First-principles data

When RbYIn2Br6 (R3, #146) is calculated with r²SCAN, the formation energy is -1.7 eV/atom.
We ran PET-OMat-S (machine-learned potential) on Sr2ErPt4Ga3 (P-4m2) and found that its formation energy is -0.9 eV/atom.
When MgIn2GeN4 (I-42m, #121) is calculated with r²SCAN+D3(BJ) (remark: doubtful: it includes the strain energy of another functional's geometry), the formation energy is -0.4 eV/atom.
When BaRuO3 (P63mc, #186) (-3% (10-10) biaxial strain) is calculated with SOGGA, the density of states within about 0.2 eV of the Fermi level is 0.755 states/eV per atom.
When AgAl2S4 (P-42m) is calculated with BLYP, the volume is 24 Å³/atom.
We ran GGA-PBEsol on Ga5Al3N5As3 (Pm, #6) and found that its density of states within about 0.4 eV of the Fermi level is 0.197 states/eV per atom.
We ran GGA-PBEsol on Cd2SnPbP3Sb (P1) and found that its formation energy is 0.0 eV/atom.
We ran TM on Ir4CuNi3 (Fmm2) and found that its density of states within about 0.4 eV of the Fermi level is 1.291 states/eV per atom.
We ran PET-OMat-S (machine-learned potential) on MgNbCo2 (Fm-3m, #225) and found that its formation energy is -0.1 eV/atom.
When Ru4Pd5 (I4/mmm, #139) is calculated with GGA-PBEsol, the bulk modulus is 252 GPa.
When Pt5Zn (P4/mmm) is calculated with vdW-DF-cx, the density of states within about 0.2 eV of the Fermi level is 1.259 states/eV per atom, the shear modulus (Hill average) is 61.39 GPa, the Young's modulus (Hill average) is 170.0 GPa, the elastic constant C11 is 380.5 GPa, the elastic constant C12 is 147.2 GPa and the elastic constant C13 is 212.2 GPa.
We ran LDA on MoRuCo (P63/mmc, #194) (uniaxially strained by +1.5% along [1-100]) and found that its density of states within about 0.2 eV of the Fermi level is 0.697 states/eV per atom.